According to DFT (PBE), Hf4PtSi3 (space group No. 6) has a density of states within about 0.2 eV of the Fermi level of 0.578 states/eV per atom.
At the PBE+U level, BaTbMn2O6 (space group No. 65) (remark: 4f levels left out) shows a calculated gap between filled and empty bands at the mesh's k-points, which can be wider than the band gap (0 if under 0.1 eV) of 0.00 eV.
According to DFT (PBEsol), LaScIn2O6 (space group No. 155) has a hole mass (harmonic mean over directions) of 1.404 m_e.
At the DFT (LDA) level, yttrium platinum bismuthide (space group No. 216) shows a volume of 24.1 Å³/atom.
According to DFT (PBE), MgHg2O3 (space group No. 36) has a density of 8.108 g/cm³, a mean distance to the nearest neighbour of 2.089 Å, a lattice constant a of 3.516 Å, a lattice constant b of 18.92 Å, a lattice constant c of 5.830 Å and a mean distance from the Hg site to its 4 nearest neighbours of 2.299 Å.
At the optB88-vdW level, ZnPbS2 (space group No. 99) shows an energy of formation of -0.52 eV/atom.
According to rigid-ion Morse (force field), Mg4ZnO5 (space group R-3m) has an elastic constant C44 of 99.94 GPa, a Poisson's ratio (Hill average) of 0.251, a longitudinal speed of sound in a polycrystal of 8.516 km/s, a transverse speed of sound in a polycrystal of 4.911 km/s and an elastic Debye temperature of 768.4 K.
According to HSE03, CoNiTi2O6 (space group No. 146) (+1.2% uniaxial strain along [0001]) (remark: not the ground state) has a largest spin moment on one atom of 2.586 μB.